Simulation summary

r2SCAN+rVV10 run on F-terminated amorphous SiO₂ (4.1 F nm⁻²), butanethiol adsorbed, 1.45 nm² cell (remark: one patch of a glass that a learned potential made; the slab has a lower form) finished: difference in cell dipole moment, after minus before adsorption (positive if its positive end points outward) = 0.11 e Å, zero-point energy correction to the adsorption energy = 0.03 eV, harmonic adsorption entropy at 250 °C and 1 bar = -170 J/(mol K)